Relaxed structures from a DFT study of these cases:
- a 2-atom Bi cluster on bare β-Si3N4(0001)
- a single Bi adatom on bare β-Si3N4(0001)
- a 3-atom Bi cluster on bare β-Si3N4(0001)
- a 4-atom Bi cluster on bare β-Si3N4(0001)
- a 5-atom Bi cluster on bare β-Si3N4(0001)
- a 6-atom Bi cluster on bare β-Si3N4(0001)

They can include metastable forms and reference structures, such as a clean host or a free molecule. Learned potentials proposed many of the starting structures, and made any amorphous part.

A slab (Bi5H18N60Si45, net moment 1 μB), relaxed in PBEsol with the first 60 atoms held:
128
Lattice="13.1581 0 0 -6.5791 11.3953 0 0 0 25.8" pbc="T T F"
H 10.907 0.976 2
H 6.859 1.36 2
H 1.971 1.461 2
H 4.328 4.775 2
H 0.28 5.159 2
H 8.55 5.26 2
H -2.251 8.573 2
H 6.859 8.957 2
H 1.971 9.058 2
H 4.547 1.866 2.36
H -0.658 2.726 2.36
H 9.269 3.005 2.36
H -2.032 5.664 2.36
H 5.922 6.525 2.36
H 2.69 6.803 2.36
H 4.547 9.463 2.36
H -0.657 10.323 2.36
H -3.889 10.601 2.36
N 8.772 0 3.197
Si 10.487 0.212 3.197
Si 7.731 1.379 3.197
Si 1.52 2.207 3.197
N -0.204 2.392 3.197
N 4.609 2.426 3.197
N 8.752 2.779 3.197
N 2.193 3.798 3.197
Si 3.908 4.011 3.197
Si 1.152 5.177 3.197
Si 8.099 6.006 3.197
N -1.97 6.225 3.197
N 6.376 6.19 3.197
N 2.173 6.577 3.197
N -4.386 7.597 3.197
Si -2.672 7.809 3.197
Si 7.731 8.975 3.197
Si 1.52 9.804 3.197
N -0.204 9.989 3.197
N 4.609 10.023 3.197
N -4.406 10.375 3.197
N 4.386 0 4.649
N 10.985 1.02 4.649
N 1.97 1.372 4.649
N 6.782 1.406 4.649
Si 5.059 1.591 4.649
Si -1.152 2.42 4.649
Si 9.251 3.586 4.649
N -2.193 3.798 4.649
N 4.406 4.818 4.649
N 0.203 5.205 4.649
N 8.549 5.171 4.649
Si -1.52 5.39 4.649
Si 5.427 6.218 4.649
Si 2.672 7.384 4.649
N 4.386 7.597 4.649
N -2.173 8.617 4.649
N 1.97 8.969 4.649
N 6.782 9.003 4.649
Si 5.059 9.188 4.649
Si -1.152 10.017 4.649
Si -3.908 11.183 4.649
Si 10.494 0.192 6.077
Si 7.747 1.4 6.112
Si 1.486 2.201 6.08
N -0.234 2.358 6.126
N 4.62 2.421 6.115
N 8.744 2.817 6.113
N 2.18 3.791 6.142
Si 3.898 3.997 6.064
Si 1.146 5.198 6.109
Si 8.082 6.003 6.082
N -1.952 6.225 6.107
N 6.348 6.154 6.119
N 2.177 6.589 6.11
N 8.759 7.606 6.13
Si -2.67 7.802 6.104
Si 7.732 9.001 6.084
Si 1.507 9.801 6.108
N -0.223 9.973 6.113
N 4.648 10.012 6.117
N -4.426 10.423 6.126
N 2.197 11.39 6.123
N 10.903 1.038 7.542
N 4.31 4.844 7.538
N 8.633 5.232 7.543
N 6.802 1.337 7.556
N 2.032 1.44 7.567
Si 5.106 1.556 7.569
Si -1.185 2.406 7.641
N -2.193 3.806 7.617
N 0.222 5.18 7.562
Si -1.521 5.387 7.584
Si 5.431 6.213 7.644
Si 2.665 7.398 7.588
N 4.384 7.596 7.632
N -2.239 8.617 7.558
N 6.795 8.931 7.56
N 1.98 8.998 7.557
Si -1.156 9.989 7.592
N -2.196 11.387 7.647
Si 9.236 3.565 7.659
Si 5.056 9.201 7.651
Si -3.923 11.19 7.652
Si 10.344 0.003 8.778
Si 1.315 2.373 8.796
Si 3.766 3.825 8.754
Si 7.935 6.164 8.778
Si -5.201 9.026 8.799
N 4.632 2.442 9.005
N 8.749 2.803 9.049
N -1.928 6.251 9.029
N 2.156 6.586 9.033
N -0.213 9.874 9.027
N 4.593 10.025 9.049
Si 7.749 1.486 9.053
N -0.27 2.39 9.075
Si 1.073 5.27 9.09
N 6.341 6.143 9.06
Si -2.596 7.821 9.081
Si 1.493 9.744 9.08
N -4.406 10.409 9.073
N 8.719 0 9.279
N 2.161 3.8 9.306
N 8.772 7.586 9.29
Bi 2.58 7.954 10.747
Bi 5.762 1.872 10.838
Bi -1.006 5.214 10.761
Bi -1.563 9.647 10.768
Bi 0.025 7.594 12.322

A slab (Bi5H18N60Si45, net moment 1 μB), relaxed in rev-vdW-DF2 with the first 60 atoms held:
128
Lattice="13.1581 0 0 -6.5791 11.3953 0 0 0 25.8" pbc="T T F"
H 10.907 0.976 2
H 6.859 1.36 2
H 1.971 1.461 2
H 4.328 4.775 2
H 0.28 5.159 2
H 8.55 5.26 2
H -2.251 8.573 2
H 6.859 8.957 2
H 1.971 9.058 2
H 4.547 1.866 2.36
H -0.658 2.726 2.36
H 9.269 3.005 2.36
H -2.032 5.664 2.36
H 5.922 6.525 2.36
H 2.69 6.803 2.36
H 4.547 9.463 2.36
H -0.657 10.323 2.36
H -3.889 10.601 2.36
N 8.772 0 3.197
Si 10.487 0.212 3.197
Si 7.731 1.379 3.197
Si 1.52 2.207 3.197
N -0.204 2.392 3.197
N 4.609 2.426 3.197
N 8.752 2.779 3.197
N 2.193 3.798 3.197
Si 3.908 4.011 3.197
Si 1.152 5.177 3.197
Si 8.099 6.006 3.197
N -1.97 6.225 3.197
N 6.376 6.19 3.197
N 2.173 6.577 3.197
N -4.386 7.597 3.197
Si -2.672 7.809 3.197
Si 7.731 8.975 3.197
Si 1.52 9.804 3.197
N -0.204 9.989 3.197
N 4.609 10.023 3.197
N -4.406 10.375 3.197
N 4.386 0 4.649
N 10.985 1.02 4.649
N 1.97 1.372 4.649
N 6.782 1.406 4.649
Si 5.059 1.591 4.649
Si -1.152 2.42 4.649
Si 9.251 3.586 4.649
N -2.193 3.798 4.649
N 4.406 4.818 4.649
N 0.203 5.205 4.649
N 8.549 5.171 4.649
Si -1.52 5.39 4.649
Si 5.427 6.218 4.649
Si 2.672 7.384 4.649
N 4.386 7.597 4.649
N -2.173 8.617 4.649
N 1.97 8.969 4.649
N 6.782 9.003 4.649
Si 5.059 9.188 4.649
Si -1.152 10.017 4.649
Si -3.908 11.183 4.649
Si 10.495 0.192 6.083
Si 7.746 1.403 6.118
Si 1.485 2.2 6.086
N -0.235 2.357 6.13
N 4.625 2.418 6.121
N 8.744 2.82 6.12
N 2.18 3.791 6.141
Si 3.9 3.995 6.069
Si 1.145 5.199 6.115
Si 8.08 6.002 6.087
N -1.948 6.224 6.113
N 6.346 6.152 6.126
N 2.175 6.592 6.116
N 8.761 7.605 6.13
Si -2.667 7.802 6.11
Si 7.734 9.001 6.089
Si 1.506 9.799 6.115
N -0.226 9.97 6.12
N 4.65 10.012 6.122
N -4.423 10.423 6.131
N 2.196 11.39 6.127
N 4.309 4.838 7.549
N 10.903 1.034 7.554
N 6.809 1.344 7.573
N 2.028 1.44 7.577
Si 5.11 1.558 7.584
N -2.19 3.807 7.625
N 0.225 5.181 7.575
N 8.625 5.237 7.556
Si -1.516 5.39 7.595
Si 2.662 7.399 7.6
N 4.383 7.596 7.643
N -2.24 8.614 7.572
N 6.801 8.932 7.57
N 1.98 9.001 7.571
Si -1.154 9.983 7.607
Si -1.185 2.402 7.651
Si 9.236 3.574 7.669
Si 5.425 6.209 7.654
Si 5.063 9.2 7.659
Si -3.922 11.192 7.662
N -2.193 11.387 7.66
Si 10.364 0.012 8.814
Si 1.322 2.353 8.831
Si 3.779 3.836 8.79
Si 7.93 6.148 8.814
Si 7.94 9.031 8.833
N 4.634 2.441 9.024
N -1.931 6.245 9.046
N 2.161 6.585 9.05
N -0.213 9.878 9.048
Si 7.756 1.496 9.076
N -0.269 2.384 9.088
N 8.754 2.818 9.068
Si 1.072 5.27 9.109
N 6.332 6.137 9.078
Si -2.599 7.817 9.1
Si 1.494 9.746 9.101
N 4.609 10.024 9.065
N -4.409 10.413 9.088
N 8.731 0.005 9.298
N 2.164 3.794 9.32
N 8.762 7.585 9.306
Bi -1.015 5.189 10.796
Bi 2.608 7.957 10.782
Bi -1.577 9.652 10.807
Bi 5.776 1.904 10.886
Bi 0.032 7.587 12.384

A slab (Bi6H18N60Si45), relaxed in r2SCAN+rVV10 with the first 60 atoms held:
129
Lattice="13.1581 0 0 -6.5791 11.3953 0 0 0 25.8" pbc="T T F"
H 10.907 0.976 2
H 6.859 1.36 2
H 1.971 1.461 2
H 4.328 4.775 2
H 0.28 5.159 2
H 8.55 5.26 2
H -2.251 8.573 2
H 6.859 8.957 2
H 1.971 9.058 2
H 4.547 1.866 2.36
H -0.658 2.726 2.36
H 9.269 3.005 2.36
H -2.032 5.664 2.36
H 5.922 6.525 2.36
H 2.69 6.803 2.36
H 4.547 9.463 2.36
H -0.657 10.323 2.36
H -3.889 10.601 2.36
N 8.772 0 3.197
Si 10.487 0.212 3.197
Si 7.731 1.379 3.197
Si 1.52 2.207 3.197
N -0.204 2.392 3.197
N 4.609 2.426 3.197
N 8.752 2.779 3.197
N 2.193 3.798 3.197
Si 3.908 4.011 3.197
Si 1.152 5.177 3.197
Si 8.099 6.006 3.197
N -1.97 6.225 3.197
N 6.376 6.19 3.197
N 2.173 6.577 3.197
N -4.386 7.597 3.197
Si -2.672 7.809 3.197
Si 7.731 8.975 3.197
Si 1.52 9.804 3.197
N -0.204 9.989 3.197
N 4.609 10.023 3.197
N -4.406 10.375 3.197
N 4.386 0 4.649
N 10.985 1.02 4.649
N 1.97 1.372 4.649
N 6.782 1.406 4.649
Si 5.059 1.591 4.649
Si -1.152 2.42 4.649
Si 9.251 3.586 4.649
N -2.193 3.798 4.649
N 4.406 4.818 4.649
N 0.203 5.205 4.649
N 8.549 5.171 4.649
Si -1.52 5.39 4.649
Si 5.427 6.218 4.649
Si 2.672 7.384 4.649
N 4.386 7.597 4.649
N -2.173 8.617 4.649
N 1.97 8.969 4.649
N 6.782 9.003 4.649
Si 5.059 9.188 4.649
Si -1.152 10.017 4.649
Si -3.908 11.183 4.649
Si 3.892 3.999 6.047
Si 10.5 0.196 6.076
Si 7.755 1.39 6.096
Si 1.476 2.199 6.106
N -0.24 2.36 6.119
N 4.627 2.426 6.094
N 8.733 2.815 6.111
N 2.185 3.788 6.122
Si 1.152 5.187 6.094
Si 8.08 5.996 6.078
N -1.964 6.215 6.103
N 6.353 6.17 6.111
N 2.174 6.587 6.095
N 8.764 7.598 6.132
Si -2.663 7.794 6.103
Si 7.74 8.988 6.068
Si 1.505 9.799 6.103
N -0.228 9.961 6.117
N 4.661 10.018 6.113
N -4.406 10.397 6.116
N 2.203 11.383 6.111
N 10.894 1.041 7.54
N 6.796 1.288 7.525
Si 5.114 1.578 7.538
N 4.296 4.883 7.491
N 0.208 5.167 7.521
N 8.614 5.221 7.545
N 1.992 8.993 7.541
N 2.018 1.422 7.555
N 10.944 3.779 7.634
Si -1.524 5.351 7.563
Si 5.418 6.223 7.622
Si 2.664 7.389 7.565
N 4.386 7.612 7.625
N -2.243 8.609 7.569
N 6.821 8.962 7.559
Si 5.063 9.211 7.645
Si -1.15 9.977 7.605
Si -3.9 11.236 7.571
Si -1.154 2.4 7.658
Si 9.214 3.549 7.667
N -2.182 11.393 7.657
Si 3.738 3.878 8.705
Si 10.36 0.012 8.777
Si 7.93 6.151 8.775
Si 7.965 8.989 8.79
N 4.714 2.572 8.889
Si 7.718 1.422 9.013
N -0.218 2.355 9.037
N 8.657 2.774 9.033
Si 1.093 5.197 9.024
N -1.927 6.197 9.011
N 6.342 6.18 9.03
N 2.133 6.56 8.98
N -0.197 9.827 9.028
N 4.619 10.045 9.033
N -4.409 10.415 9.027
Si 1.411 2.144 9.052
Si -2.56 7.758 9.068
Si 1.509 9.714 9.066
N 2.167 3.789 9.25
N -4.371 7.579 9.275
N 2.145 11.372 9.255
Bi -0.979 5.044 10.683
Bi 2.626 7.881 10.704
Bi 2.525 0.383 10.839
Bi 5.399 1.744 10.794
Bi -1.401 9.394 10.848
Bi 0.152 7.315 12.342

A slab (Bi6H18N60Si45), relaxed in r2SCAN+rVV10 with the first 60 atoms held:
129
Lattice="13.1581 0 0 -6.5791 11.3953 0 0 0 25.8" pbc="T T F"
H 10.907 0.976 2
H 6.859 1.36 2
H 1.971 1.461 2
H 4.328 4.775 2
H 0.28 5.159 2
H 8.55 5.26 2
H -2.251 8.573 2
H 6.859 8.957 2
H 1.971 9.058 2
H 4.547 1.866 2.36
H -0.658 2.726 2.36
H 9.269 3.005 2.36
H -2.032 5.664 2.36
H 5.922 6.525 2.36
H 2.69 6.803 2.36
H 4.547 9.463 2.36
H -0.657 10.323 2.36
H -3.889 10.601 2.36
N 8.772 0 3.197
Si 10.487 0.212 3.197
Si 7.731 1.379 3.197
Si 1.52 2.207 3.197
N -0.204 2.392 3.197
N 4.609 2.426 3.197
N 8.752 2.779 3.197
N 2.193 3.798 3.197
Si 3.908 4.011 3.197
Si 1.152 5.177 3.197
Si 8.099 6.006 3.197
N -1.97 6.225 3.197
N 6.376 6.19 3.197
N 2.173 6.577 3.197
N -4.386 7.597 3.197
Si -2.672 7.809 3.197
Si 7.731 8.975 3.197
Si 1.52 9.804 3.197
N -0.204 9.989 3.197
N 4.609 10.023 3.197
N -4.406 10.375 3.197
N 4.386 0 4.649
N 10.985 1.02 4.649
N 1.97 1.372 4.649
N 6.782 1.406 4.649
Si 5.059 1.591 4.649
Si -1.152 2.42 4.649
Si 9.251 3.586 4.649
N -2.193 3.798 4.649
N 4.406 4.818 4.649
N 0.203 5.205 4.649
N 8.549 5.171 4.649
Si -1.52 5.39 4.649
Si 5.427 6.218 4.649
Si 2.672 7.384 4.649
N 4.386 7.597 4.649
N -2.173 8.617 4.649
N 1.97 8.969 4.649
N 6.782 9.003 4.649
Si 5.059 9.188 4.649
Si -1.152 10.017 4.649
Si -3.908 11.183 4.649
Si 10.496 0.183 6.07
Si 7.735 1.389 6.1
Si 1.496 2.21 6.067
N -0.226 2.354 6.106
N 4.624 2.428 6.098
N 8.751 2.791 6.095
N 2.186 3.797 6.117
Si 3.907 4.003 6.094
Si 1.162 5.193 6.096
Si 8.089 6.01 6.099
N -1.955 6.226 6.09
N 6.359 6.173 6.12
N 2.174 6.603 6.122
N -4.384 7.609 6.126
Si -2.663 7.806 6.096
Si 7.736 8.994 6.076
Si 1.504 9.8 6.097
N -0.216 9.992 6.1
N 4.645 10.001 6.121
N -4.432 10.415 6.11
N 2.194 11.389 6.128
N 10.901 1.04 7.527
N 2.019 1.433 7.538
Si 9.283 3.601 7.542
N 4.33 4.835 7.55
N 0.213 5.146 7.528
N 8.623 5.209 7.527
Si -1.503 5.374 7.536
N -2.203 8.639 7.536
N 4.367 0.011 7.578
N 6.793 1.403 7.555
Si 5.053 1.586 7.567
Si -1.155 2.387 7.622
N -2.17 3.792 7.582
Si 5.428 6.19 7.612
Si 2.653 7.396 7.617
N 6.802 8.899 7.557
N 1.989 9.009 7.556
Si -1.176 10.042 7.559
Si -3.93 11.201 7.627
N 4.383 7.577 7.688
Si 5.072 9.183 7.656
Si 10.389 0.006 8.767
Si 1.349 2.387 8.766
Si -5.162 8.993 8.765
N -1.915 6.272 8.927
Si 7.724 1.476 9.026
N -0.239 2.351 9.031
N 4.543 2.421 8.966
N 8.803 2.791 8.965
Si 3.889 4 9.005
Si 1.047 5.194 9.049
Si 8.161 5.938 9.039
N 6.442 6.038 9.016
N 2.018 6.606 9.029
Si -2.582 7.82 9.019
Si 1.484 9.82 9.014
N 4.601 10.024 9.034
N -0.202 10.072 8.963
N -4.383 10.38 9.024
N 2.151 3.812 9.246
N -4.342 7.58 9.246
N 8.754 0.043 9.254
Bi 5.753 2.101 10.79
Bi 9.141 4.016 10.764
Bi 5.424 5.247 10.821
Bi -1.134 5.422 10.776
Bi 1.826 7.895 10.831
Bi -1.082 9.183 10.8

A slab (Bi6H18N60Si45), relaxed in r2SCAN+rVV10 with the first 60 atoms held:
129
Lattice="13.1581 0 0 -6.5791 11.3953 0 0 0 25.8" pbc="T T F"
H 10.907 0.976 2
H 6.859 1.36 2
H 1.971 1.461 2
H 4.328 4.775 2
H 0.28 5.159 2
H 8.55 5.26 2
H -2.251 8.573 2
H 6.859 8.957 2
H 1.971 9.058 2
H 4.547 1.866 2.36
H -0.658 2.726 2.36
H 9.269 3.005 2.36
H -2.032 5.664 2.36
H 5.922 6.525 2.36
H 2.69 6.803 2.36
H 4.547 9.463 2.36
H -0.657 10.323 2.36
H -3.889 10.601 2.36
N 8.772 0 3.197
Si 10.487 0.212 3.197
Si 7.731 1.379 3.197
Si 1.52 2.207 3.197
N -0.204 2.392 3.197
N 4.609 2.426 3.197
N 8.752 2.779 3.197
N 2.193 3.798 3.197
Si 3.908 4.011 3.197
Si 1.152 5.177 3.197
Si 8.099 6.006 3.197
N -1.97 6.225 3.197
N 6.376 6.19 3.197
N 2.173 6.577 3.197
N -4.386 7.597 3.197
Si -2.672 7.809 3.197
Si 7.731 8.975 3.197
Si 1.52 9.804 3.197
N -0.204 9.989 3.197
N 4.609 10.023 3.197
N -4.406 10.375 3.197
N 4.386 0 4.649
N 10.985 1.02 4.649
N 1.97 1.372 4.649
N 6.782 1.406 4.649
Si 5.059 1.591 4.649
Si -1.152 2.42 4.649
Si 9.251 3.586 4.649
N -2.193 3.798 4.649
N 4.406 4.818 4.649
N 0.203 5.205 4.649
N 8.549 5.171 4.649
Si -1.52 5.39 4.649
Si 5.427 6.218 4.649
Si 2.672 7.384 4.649
N 4.386 7.597 4.649
N -2.173 8.617 4.649
N 1.97 8.969 4.649
N 6.782 9.003 4.649
Si 5.059 9.188 4.649
Si -1.152 10.017 4.649
Si -3.908 11.183 4.649
Si 10.471 0.2 6.046
Si 7.731 1.389 6.094
Si 1.501 2.197 6.078
N -0.225 2.372 6.111
N 4.615 2.416 6.103
N 8.753 2.788 6.094
N 2.185 3.799 6.131
Si 3.916 3.994 6.103
Si 1.162 5.189 6.067
Si 8.084 6.001 6.103
N -1.918 6.22 6.114
N 6.351 6.162 6.117
N 2.174 6.598 6.115
N -4.376 7.585 6.111
Si -2.659 7.793 6.076
Si 7.755 8.986 6.096
Si 1.476 9.797 6.106
N -0.24 9.958 6.119
N 4.627 10.023 6.095
N -4.425 10.411 6.111
N 2.186 11.385 6.123
N 10.877 1.084 7.491
N 2.036 1.423 7.545
N 6.787 1.368 7.52
N 8.573 5.195 7.54
N -2.264 8.638 7.539
N 6.796 8.883 7.524
Si 5.114 9.174 7.539
Si 5.055 1.552 7.563
Si -1.16 2.425 7.621
Si 9.243 3.591 7.564
N -2.193 3.813 7.625
N 4.337 4.81 7.569
N 0.242 5.163 7.558
Si -1.516 5.413 7.644
Si 5.429 6.179 7.604
Si 2.679 7.438 7.57
N 2.019 9.02 7.554
N -2.214 11.376 7.635
N 4.396 7.593 7.658
Si -1.154 9.997 7.658
Si -3.944 11.145 7.667
Si 10.317 0.077 8.704
Si 1.352 2.354 8.775
Si 1.386 5.192 8.788
Si -2.796 7.609 8.777
N 4.715 10.168 8.89
Si 7.673 1.398 9.023
N -0.235 2.388 9.029
N 4.651 2.397 9.012
N 8.712 2.761 8.978
N 6.384 6.028 9.027
N -1.958 6.246 9.033
N 2.168 6.618 9.027
Si 7.718 9.017 9.012
N -0.218 9.949 9.037
N -4.503 10.369 9.032
Si 4.019 3.959 9.069
Si 8.089 5.915 9.065
Si 1.411 9.741 9.051
N 2.166 11.384 9.248
N 2.208 3.783 9.275
N 8.726 7.573 9.253
Bi 5.603 1.244 10.682
Bi 9.207 4.081 10.702
Bi 5.183 5.6 10.849
Bi 2.521 7.979 10.835
Bi 5.397 9.331 10.793
Bi 6.733 3.515 12.342

A slab (Bi6H18N60Si45), relaxed in PBEsol with the first 60 atoms held:
129
Lattice="13.1581 0 0 -6.5791 11.3953 0 0 0 25.8" pbc="T T F"
H 10.907 0.976 2
H 6.859 1.36 2
H 1.971 1.461 2
H 4.328 4.775 2
H 0.28 5.159 2
H 8.55 5.26 2
H -2.251 8.573 2
H 6.859 8.957 2
H 1.971 9.058 2
H 4.547 1.866 2.36
H -0.658 2.726 2.36
H 9.269 3.005 2.36
H -2.032 5.664 2.36
H 5.922 6.525 2.36
H 2.69 6.803 2.36
H 4.547 9.463 2.36
H -0.657 10.323 2.36
H -3.889 10.601 2.36
N 8.772 0 3.197
Si 10.487 0.212 3.197
Si 7.731 1.379 3.197
Si 1.52 2.207 3.197
N -0.204 2.392 3.197
N 4.609 2.426 3.197
N 8.752 2.779 3.197
N 2.193 3.798 3.197
Si 3.908 4.011 3.197
Si 1.152 5.177 3.197
Si 8.099 6.006 3.197
N -1.97 6.225 3.197
N 6.376 6.19 3.197
N 2.173 6.577 3.197
N -4.386 7.597 3.197
Si -2.672 7.809 3.197
Si 7.731 8.975 3.197
Si 1.52 9.804 3.197
N -0.204 9.989 3.197
N 4.609 10.023 3.197
N -4.406 10.375 3.197
N 4.386 0 4.649
N 10.985 1.02 4.649
N 1.97 1.372 4.649
N 6.782 1.406 4.649
Si 5.059 1.591 4.649
Si -1.152 2.42 4.649
Si 9.251 3.586 4.649
N -2.193 3.798 4.649
N 4.406 4.818 4.649
N 0.203 5.205 4.649
N 8.549 5.171 4.649
Si -1.52 5.39 4.649
Si 5.427 6.218 4.649
Si 2.672 7.384 4.649
N 4.386 7.597 4.649
N -2.173 8.617 4.649
N 1.97 8.969 4.649
N 6.782 9.003 4.649
Si 5.059 9.188 4.649
Si -1.152 10.017 4.649
Si -3.908 11.183 4.649
Si 10.497 0.188 6.077
Si 7.729 1.385 6.109
Si 1.501 2.208 6.075
N -0.224 2.353 6.111
N 4.624 2.431 6.103
N 8.749 2.789 6.099
N 2.186 3.797 6.128
Si 3.908 4.009 6.103
Si 1.157 5.192 6.104
Si 8.094 6.007 6.107
N -1.956 6.229 6.095
N 6.36 6.172 6.125
N 2.173 6.601 6.126
N -4.385 7.609 6.139
Si -2.663 7.812 6.104
Si 7.731 8.992 6.084
Si 1.51 9.796 6.106
N -0.213 9.992 6.105
N 4.644 10.002 6.126
N -4.434 10.414 6.115
N 2.195 11.388 6.143
N 10.905 1.047 7.536
N 2.023 1.428 7.548
N 0.208 5.145 7.541
N 8.629 5.204 7.537
Si -1.512 5.378 7.548
N -2.202 8.645 7.548
N 4.367 0.011 7.586
N 6.787 1.402 7.567
Si 5.045 1.59 7.58
Si -1.143 2.393 7.633
Si 9.284 3.59 7.554
N -2.168 3.791 7.591
N 4.332 4.842 7.563
Si 5.436 6.197 7.624
Si 2.655 7.386 7.628
N 6.793 8.898 7.566
N 1.993 9.004 7.57
Si -1.167 10.046 7.573
Si -3.929 11.19 7.637
N 4.383 7.577 7.697
Si 5.06 9.188 7.666
Si 10.38 0.009 8.776
Si 1.357 2.396 8.775
Si -5.16 8.984 8.771
N -1.929 6.272 8.945
Si 7.713 1.471 9.047
N 4.535 2.42 8.99
N 8.809 2.783 8.986
Si 3.894 4.013 9.029
N 6.447 6.044 9.034
N 2.026 6.597 9.049
Si -2.584 7.834 9.04
Si 1.495 9.811 9.038
N -0.199 10.081 8.988
N -4.372 10.373 9.048
N -0.237 2.366 9.057
Si 1.035 5.188 9.073
Si 8.173 5.929 9.058
N 4.586 10.017 9.059
N 8.748 0.043 9.288
N 2.156 3.818 9.284
N -4.342 7.575 9.278
Bi 5.755 2.113 10.807
Bi 9.131 4.013 10.78
Bi 5.451 5.245 10.838
Bi -1.144 5.438 10.793
Bi 1.818 7.873 10.848
Bi -1.068 9.174 10.818

A slab (Bi6H18N60Si45), relaxed in rev-vdW-DF2 with the first 60 atoms held:
129
Lattice="13.1581 0 0 -6.5791 11.3953 0 0 0 25.8" pbc="T T F"
H 10.907 0.976 2
H 6.859 1.36 2
H 1.971 1.461 2
H 4.328 4.775 2
H 0.28 5.159 2
H 8.55 5.26 2
H -2.251 8.573 2
H 6.859 8.957 2
H 1.971 9.058 2
H 4.547 1.866 2.36
H -0.658 2.726 2.36
H 9.269 3.005 2.36
H -2.032 5.664 2.36
H 5.922 6.525 2.36
H 2.69 6.803 2.36
H 4.547 9.463 2.36
H -0.657 10.323 2.36
H -3.889 10.601 2.36
N 8.772 0 3.197
Si 10.487 0.212 3.197
Si 7.731 1.379 3.197
Si 1.52 2.207 3.197
N -0.204 2.392 3.197
N 4.609 2.426 3.197
N 8.752 2.779 3.197
N 2.193 3.798 3.197
Si 3.908 4.011 3.197
Si 1.152 5.177 3.197
Si 8.099 6.006 3.197
N -1.97 6.225 3.197
N 6.376 6.19 3.197
N 2.173 6.577 3.197
N -4.386 7.597 3.197
Si -2.672 7.809 3.197
Si 7.731 8.975 3.197
Si 1.52 9.804 3.197
N -0.204 9.989 3.197
N 4.609 10.023 3.197
N -4.406 10.375 3.197
N 4.386 0 4.649
N 10.985 1.02 4.649
N 1.97 1.372 4.649
N 6.782 1.406 4.649
Si 5.059 1.591 4.649
Si -1.152 2.42 4.649
Si 9.251 3.586 4.649
N -2.193 3.798 4.649
N 4.406 4.818 4.649
N 0.203 5.205 4.649
N 8.549 5.171 4.649
Si -1.52 5.39 4.649
Si 5.427 6.218 4.649
Si 2.672 7.384 4.649
N 4.386 7.597 4.649
N -2.173 8.617 4.649
N 1.97 8.969 4.649
N 6.782 9.003 4.649
Si 5.059 9.188 4.649
Si -1.152 10.017 4.649
Si -3.908 11.183 4.649
Si 10.498 0.187 6.083
Si 7.728 1.388 6.114
Si 1.499 2.207 6.081
N -0.227 2.355 6.118
N 4.626 2.429 6.11
N 8.749 2.793 6.106
N 2.186 3.798 6.131
Si 3.909 4.008 6.107
Si 1.155 5.193 6.111
Si 8.093 6.005 6.114
N -1.952 6.227 6.103
N 6.358 6.17 6.132
N 2.172 6.604 6.133
N -4.384 7.608 6.141
Si -2.659 7.812 6.111
Si 7.733 8.993 6.09
Si 1.508 9.794 6.111
N -0.216 9.989 6.112
N 4.645 10 6.133
N -4.432 10.415 6.123
N 2.193 11.389 6.144
N 10.904 1.041 7.547
N 4.368 0.01 7.598
N 2.017 1.43 7.559
N 6.792 1.401 7.58
Si 5.049 1.592 7.592
Si -1.148 2.39 7.643
Si 9.278 3.594 7.566
N -2.171 3.792 7.603
N 4.327 4.838 7.575
N 0.211 5.146 7.555
N 8.625 5.21 7.554
Si -1.51 5.381 7.562
Si 5.435 6.191 7.635
Si 2.653 7.388 7.638
N -2.201 8.64 7.563
N 6.801 8.9 7.577
N 1.993 9.008 7.58
Si -1.167 10.043 7.584
Si -3.931 11.195 7.648
N 4.384 7.577 7.707
Si 5.068 9.187 7.677
Si 10.401 0.017 8.811
Si 1.352 2.374 8.809
Si -5.174 8.996 8.808
N 4.537 2.421 9.005
N 8.801 2.785 9.001
Si 3.89 4.011 9.046
N -1.922 6.271 8.97
N -0.196 10.079 9.003
Si 7.712 1.468 9.068
N -0.247 2.356 9.075
Si 1.036 5.19 9.091
Si 8.168 5.93 9.082
N 6.442 6.041 9.055
N 2.027 6.6 9.068
Si -2.581 7.833 9.062
Si 1.498 9.811 9.054
N 4.601 10.015 9.078
N -4.374 10.384 9.067
N 8.759 0.043 9.303
N 2.149 3.809 9.296
N -4.346 7.582 9.295
Bi 5.74 2.085 10.849
Bi 9.136 4.002 10.821
Bi -1.131 5.415 10.834
Bi 5.415 5.265 10.878
Bi 1.855 7.893 10.887
Bi -1.085 9.199 10.86
